Formula; Case; Functional; Remark; Result
gas-phase reaction SnH3Et → SnH2 + C2H6; -; PBE0-D3(BJ); -; "imaginary frequency of the transition state (absolute value) 1118 cm^-1; breaking Sn-H bond length in the transition state 1.699 Å; breaking Sn-C bond length in the transition state 2.500 Å; interatomic distance between carbon and hydrogen in the transition state, for the bond that forms 1.805 Å"
gas-phase reaction BiH2Et → BiH + C2H6; -; PBE0-D3(BJ); a structure keeps a stray imaginary mode; "imaginary frequency of the transition state (absolute value) 1231 cm^-1; breaking Bi-H bond length in the transition state 1.818 Å; breaking Bi-C bond length in the transition state 2.561 Å; interatomic distance between carbon and hydrogen in the transition state, for the bond that forms 1.537 Å"
gas-phase reaction cyclo[C(CH3)CH2CH2CH2CH2CH] → cyclo[C(CH3)CHCH2CH2CHCH] + H2; -; PBE0-D3(BJ); -; "imaginary frequency of the transition state (magnitude) 1049 cm^-1; shortest C-H distance in the transition state (breaking bond) 1.621 Å; longest C-H distance in the transition state (breaking bond) 1.636 Å; d(H–H) at the saddle point for the bond being formed 0.907 Å"
gas-phase reaction In(NEtMe)3 → InH(NEtMe)2 + MeN=CHMe; -; PBE0-D3(BJ); -; "imaginary frequency of the transition state (absolute value) 800 cm^-1; breaking C-H bond length in the transition state 1.620 Å; breaking In-N bond length in the transition state 2.260 Å; interatomic distance between indium and hydrogen in the transition state, for the bond that forms 1.918 Å"
gas-phase reaction ZnCl(NHEt) → ZnHCl + HN=CHMe; -; PBE0-D3(BJ); -; "imaginary frequency of the transition state (absolute value) 748 cm^-1; breaking C-H bond length in the transition state 1.655 Å; breaking Zn-N bond length in the transition state 1.992 Å; interatomic distance between zinc and hydrogen in the transition state, for the bond that forms 1.682 Å"
the gas-phase reaction SiF3(OMe) → SiHF3 + HCHO; -; PBE0-D3(BJ); -; "imaginary frequency of the transition state (absolute value) 488 cm^-1; breaking C-H bond length in the transition state 1.622 Å; breaking Si-O bond length in the transition state 2.020 Å; interatomic distance between silicon and hydrogen in the transition state, for the bond that forms 1.555 Å"
gas-phase reaction Sn(NEtMe)4 → Sn(NHMe)(NEtMe)3 + C2H4; -; PBE0-D3(BJ); -; "imaginary frequency of the transition state (absolute value) 1053 cm^-1; breaking C-H bond length in the transition state 1.707 Å; breaking N-C bond length in the transition state 1.547 Å; interatomic distance between nitrogen and hydrogen in the transition state, for the bond that forms 1.149 Å"
gas-phase reaction Sb(NEtMe)3 + NH3 → Sb(NH2)(NEtMe)2 + HNEtMe; -; PBE0-D3(BJ); -; "imaginary frequency of the transition state (absolute value) 972 cm^-1; breaking N-H bond length in the transition state 1.387 Å; breaking Sb-N bond length in the transition state 2.219 Å; interatomic distance between nitrogen and hydrogen in the transition state, for the bond that forms 1.199 Å; interatomic distance between antimony and nitrogen in the transition state, for the bond that forms 2.452 Å"
gas-phase reaction Mn(EtCp)2 + H2O → Mn(EtCp)(OH) + EtCpH; -; PBE0-D3(BJ); a ground state's spin is unsure; "imaginary frequency of the transition state (absolute value) 1126 cm^-1; breaking O-H bond length in the transition state 1.300 Å; breaking Mn-C bond length in the transition state 2.940 Å; interatomic distance between carbon and hydrogen in the transition state, for the bond that forms 1.305 Å; interatomic distance between manganese and oxygen in the transition state, for the bond that forms 1.925 Å"
gas-phase reaction Al(CH3CH(CH2)CH3)2(acac) → AlH(CH3CH(CH2)CH3)(acac) + CH3C(CH2)CH3; acac: acetylacetonate; PBE0-D3(BJ); -; "imaginary frequency of the transition state (magnitude) 600 cm^-1; C-H bond length in the transition state (breaking bond) 1.598 Å; Al-C bond length in the transition state (breaking bond) 2.202 Å; Al-H separation at the saddle point for the nascent bond 1.687 Å"
gas-phase reaction In(NEt2) → InH + EtN=CHMe; -; PBE0-D3(BJ); -; "imaginary frequency of the transition state (absolute value) 531 cm^-1; breaking C-H bond length in the transition state 1.854 Å; breaking In-N bond length in the transition state 2.450 Å; interatomic distance between indium and hydrogen in the transition state, for the bond that forms 1.949 Å"
gas-phase reaction VOCl3 + NH3 → VOCl2(NH2) + HCl; -; PBE0-D3(BJ); -; "imaginary frequency of the transition state (absolute value) 861 cm^-1; breaking N-H bond length in the transition state 1.306 Å; breaking V-Cl bond length in the transition state 3.111 Å; interatomic distance between chlorine and hydrogen in the transition state, for the bond that forms 1.515 Å; interatomic distance between vanadium and nitrogen in the transition state, for the bond that forms 1.930 Å"
gas-phase reaction Zr(MeCp)2Me(OMe) + HF → Zr(MeCp)2F(OMe) + CH4; -; PBE0-D3(BJ); -; "imaginary frequency of the transition state (absolute value) 297 cm^-1; breaking F-H bond length in the transition state 1.066 Å; breaking Zr-C bond length in the transition state 2.432 Å; interatomic distance between carbon and hydrogen in the transition state, for the bond that forms 1.493 Å; interatomic distance between zirconium and fluorine in the transition state, for the bond that forms 2.622 Å"
gas-phase reaction Se(NiPr2)2 → SeH(NiPr2) + iPrN=CMe2; -; PBE0-D3(BJ); -; "imaginary frequency of the transition state (absolute value) 263 cm^-1; breaking C-H bond length in the transition state 1.302 Å; breaking Se-N bond length in the transition state 2.471 Å; interatomic distance between selenium and hydrogen in the transition state, for the bond that forms 1.783 Å"
gas-phase reaction BiH2(NMe2) → BiH3 + MeN=CH2; -; PBE0-D3(BJ); -; "imaginary frequency of the transition state (absolute value) 843 cm^-1; breaking C-H bond length in the transition state 2.016 Å; breaking Bi-N bond length in the transition state 2.278 Å; interatomic distance between bismuth and hydrogen in the transition state, for the bond that forms 2.168 Å"
gas-phase reaction AlHMe2 + H2O → AlMe2(OH) + H2; -; PBE0-D3(BJ); -; "imaginary frequency of the transition state (absolute value) 1179 cm^-1; breaking O-H bond length in the transition state 1.216 Å; breaking Al-H bond length in the transition state 1.785 Å; d‡(H···H), forming bond 1.074 Å; interatomic distance between aluminum and oxygen in the transition state, for the bond that forms 1.888 Å"
gas-phase reaction SiH3(NSi2H6) → SiH2 + disilazane; NSi2H6: disilylamido; PBE0-D3(BJ); -; "imaginary frequency of the transition state (absolute value) 1524 cm^-1; breaking Si-H bond length in the transition state 1.606 Å; breaking Si-N bond length in the transition state 1.953 Å; interatomic distance between nitrogen and hydrogen in the transition state, for the bond that forms 1.346 Å"
gas-phase reaction Cr(acac)3 + NH3 → Cr(NH2)(acac)2 + Hacac; acac: acetylacetonato; PBE0-D3(BJ); -; "imaginary frequency of the transition state (absolute value) 320 cm^-1; breaking N-H bond length in the transition state 1.686 Å; breaking Cr-O bond length in the transition state 2.131 Å; interatomic distance between oxygen and hydrogen in the transition state, for the bond that forms 1.045 Å; interatomic distance between chromium and nitrogen in the transition state, for the bond that forms 1.948 Å"
gas-phase reaction Ge(OEt)4 + HF → GeF(OEt)3 + EtOH; -; PBE0-D3(BJ); -; "imaginary frequency of the transition state (absolute value) 383 cm^-1; breaking F-H bond length in the transition state 1.256 Å; breaking Ge-O bond length in the transition state 1.896 Å; interatomic distance between oxygen and hydrogen in the transition state, for the bond that forms 1.100 Å; interatomic distance between germanium and fluorine in the transition state, for the bond that forms 2.184 Å"
gas-phase reaction La(vinyl)3 → LaH(vinyl)2 + C2H2; -; PBE0-D3(BJ); -; "imaginary frequency of the transition state (absolute value) 335 cm^-1; breaking C-H bond length in the transition state 2.187 Å; breaking La-C bond length in the transition state 2.793 Å; interatomic distance between lanthanum and hydrogen in the transition state, for the bond that forms 2.148 Å"
the gas-phase reaction GaH2F → GaH + HF; -; PBE0-D3(BJ); -; "imaginary frequency of the transition state (absolute value) 1331 cm^-1; breaking Ga-H bond length in the transition state 1.621 Å; breaking Ga-F bond length in the transition state 2.047 Å; interatomic distance between fluorine and hydrogen in the transition state, for the bond that forms 1.311 Å"
gas-phase reaction Ge(OMe)4 → GeH(OMe)3 + HCHO; -; PBE0-D3(BJ); -; "imaginary frequency of the transition state (absolute value) 535 cm^-1; breaking C-H bond length in the transition state 1.429 Å; breaking Ge-O bond length in the transition state 2.234 Å; interatomic distance between germanium and hydrogen in the transition state, for the bond that forms 1.671 Å"
gas-phase reaction InH2(OH) → InH + H2O; -; PBE0-D3(BJ); -; "imaginary frequency of the transition state (absolute value) 1324 cm^-1; breaking In-H bond length in the transition state 1.758 Å; breaking In-O bond length in the transition state 2.187 Å; interatomic distance between oxygen and hydrogen in the transition state, for the bond that forms 1.522 Å"
gas-phase reaction SiH3(NiPr2) → SiH(NiPr2) + H2; -; PBE0-D3(BJ); -; "imaginary frequency of the transition state (absolute value) 1199 cm^-1; shortest Si-H distance in the transition state (breaking bond) 1.528 Å; longest Si-H distance in the transition state (breaking bond) 1.677 Å; d‡(H···H), forming bond 1.148 Å"
the gas-phase reaction B(NHtBu)3 → B(NH2)(NHtBu)2 + Me2C=CH2; -; PBE0-D3(BJ); -; "imaginary frequency of the transition state (absolute value) 983 cm^-1; breaking C-H bond length in the transition state 1.720 Å; breaking N-C bond length in the transition state 1.578 Å; interatomic distance between nitrogen and hydrogen in the transition state, for the bond that forms 1.133 Å"
the gas-phase reaction GeI4 + H2O → GeI3(OH) + HI; -; PBE0-D3(BJ); -; "imaginary frequency of the transition state (absolute value) 100 cm^-1; breaking O-H bond length in the transition state 1.058 Å; breaking Ge-I bond length in the transition state 3.324 Å; interatomic distance between iodine and hydrogen in the transition state, for the bond that forms 2.086 Å; interatomic distance between germanium and oxygen in the transition state, for the bond that forms 1.930 Å"
gas-phase reaction Al(iBu)Cl2 → AlHCl2 + Me2C=CH2; -; PBE0-D3(BJ); -; "imaginary frequency of the transition state (absolute value) 652 cm^-1; breaking C-H bond length in the transition state 1.732 Å; breaking Al-C bond length in the transition state 2.044 Å; interatomic distance between aluminum and hydrogen in the transition state, for the bond that forms 1.654 Å"
gas-phase reaction SnCl3(OiPr) → SnHCl3 + Me2CO; -; PBE0-D3(BJ); -; "imaginary frequency of the transition state (absolute value) 669 cm^-1; breaking C-H bond length in the transition state 1.743 Å; breaking Sn-O bond length in the transition state 2.123 Å; interatomic distance between tin and hydrogen in the transition state, for the bond that forms 1.837 Å"
gas-phase reaction Si(nPr)Cl3 + HF → SiFCl3 + C3H8; -; PBE0-D3(BJ); -; "imaginary frequency of the transition state (absolute value) 927 cm^-1; breaking F-H bond length in the transition state 1.229 Å; breaking Si-C bond length in the transition state 2.085 Å; interatomic distance between carbon and hydrogen in the transition state, for the bond that forms 1.307 Å; interatomic distance between silicon and fluorine in the transition state, for the bond that forms 1.869 Å"
gas-phase reaction HiPr-amd → CH3CH(CH3)NHC(CH3)NH + CH3CHCH2; HiPr-amd: N,N'-diisopropylacetamidine; PBE0-D3(BJ); -; "imaginary frequency of the transition state (magnitude) 851 cm^-1; C-H bond length in the transition state (breaking bond) 1.767 Å; C-N bond length in the transition state (breaking bond) 1.518 Å; N-H separation at the saddle point for the nascent bond 1.115 Å"
gas-phase reaction AlEt2Cl + HF → AlEt2F + HCl; -; PBE0-D3(BJ); -; "imaginary frequency of the transition state (absolute value) 438 cm^-1; breaking F-H bond length in the transition state 1.274 Å; breaking Al-Cl bond length in the transition state 2.439 Å; interatomic distance between chlorine and hydrogen in the transition state, for the bond that forms 1.461 Å; interatomic distance between aluminum and fluorine in the transition state, for the bond that forms 1.804 Å"
gas-phase reaction InMe2(NEtMe) → InMe2(NHMe) + C2H4; -; PBE0-D3(BJ); -; "imaginary frequency of the transition state (absolute value) 1051 cm^-1; breaking C-H bond length in the transition state 1.678 Å; breaking N-C bond length in the transition state 1.532 Å; interatomic distance between nitrogen and hydrogen in the transition state, for the bond that forms 1.158 Å"